Hf2Zr3SSe9 (Cm) / rev-vdW-DF2 / heat of formation: -1.39 eV/atom
Cs2AsTe3 (P21/c), neutral V_As center, supercell size: 24 atoms / evGW0@r2SCAN / calculated occupied-unoccupied gap: 1.231 eV
(10-10)-oriented AuCrTe2 surface (R-3m), film thickness 5.7 Å / HSE / workfunction: 4.99 eV
Ta5Fe (P4/mmm) / SevenNet-l3i5 (machine-learned potential) / wavenumber of the lowest-lying optical phonon at the Brillouin zone centre (negative if imaginary): 41.20 cm⁻¹
CrCoNiPt (Pmmm) / PET-OMat-S (machine-learned potential) / arithmetic mean of the Voigt and Reuss shear moduli: 109.4 GPa / VRH Young's modulus: 266.6 GPa / ΔE_mix vs. P4/mmm CrCoPt2 and P4/mmm CrCoNi2: -17.40 meV/atom / Poisson's ratio (Hill): 0.218 / longitudinal sound speed in the polycrystalline material: 4.995 km s⁻¹ / transverse elastic wave velocity in the polycrystal: 2.999 km s⁻¹
AgInGa2 (P4/mmm), Zn substituting for Ag, 1 in 8 / GGA-PBEsol / density of electronic states g(E) within roughly 0.4 eV on either side of the Fermi level: 0.359 states/eV per atom
(11-20)-oriented SrCuAs surface (P63/mmc), film thickness 8.4 Å / r2SCAN+SOC / electron affinity χ: 2.67 eV
VWO5 (P1) / GGA-PBEsol / average volume per atom: 12.6 Å³/atom
(010)-oriented Pb3CdSnTe5 surface (Cm), film thickness 9.0 Å / WC / electron affinity χ: 3.81 eV
m-LaVO4, Gd_V center, 1/4 substitution / GGA-PBEsol / a-axis length: 6.856 Å / unit-cell edge length b: 7.131 Å / lattice parameter c: 8.313 Å / mean dopant-site bond length (CN = 4): 2.167 Å / relative change in volume per atom: 0.503 %
(100)-oriented Mn2Pd6Ag surface (C2/m), film thickness 12.3 Å / GGA-PBEsol (remark: not the ground state) / workfunction: 4.51 eV
Mg4La2RhAg (Amm2), Ca_La center (13-fold site), 1/8 substitution / r2SCAN+SOC / density of electronic states g(E) within roughly 0.4 eV on either side of the Fermi level: 0.566 states/eV per atom
(110)-oriented Ta2MoFe surface (Fm-3m), film thickness 4.4 Å / GGA-PBEsol / workfunction: 4.47 eV
KScS2 (R-3m), As_S center, 1/14 substitution / HSE (remark: doubtful: it includes the strain energy of another functional's geometry) / energy of substitution: 3.44 eV
Hg3Zn5S6Se2 (P3m1), neutral Hg vacancy (site 1 of 3), 48-atom cell / r2SCAN+rVV10 / net spin magnetic moment per cell: 0.001 μB / maximum site-projected spin moment: 0.000 μB
Rb3RhCl2F4 (C2/m) / HSE / mean nearest-neighbour distance of Cl: 2.353 Å / mean nearest-neighbour distance of F: 1.984 Å